{"compound": "In2Ni2Y", "space_group": "P4/nmm", "method": "DFT (r2SCAN)", "nearest-neighbour bond length d(Ni–In) [Å]": 2.45, "nearest-neighbour bond length d(Y–Ni) [Å]": 3.20}
{"compound": "Gd2O11Te4", "space_group": "C2/c", "method": "DFT (r2SCAN)", "nearest-neighbour bond length d(Te–O) [Å]": 1.84, "nearest-neighbour bond length d(Gd–O) [Å]": 2.30}
{"compound": "Ni3SnS4", "space_group": "C2", "method": "DFT (r2SCAN)", "nearest-neighbour bond length d(Ni–S) [Å]": 2.20, "nearest-neighbour bond length d(Sn–S) [Å]": 2.48}
{"compound": "HfMnMo", "space_group": "Imma", "method": "DFT (r2SCAN)", "minimum Mo–Mo interatomic distance [Å]": 2.55, "nearest-neighbour bond length d(Mo–Mn) [Å]": 2.60, "nearest-neighbour bond length d(Hf–Mn) [Å]": 3.02}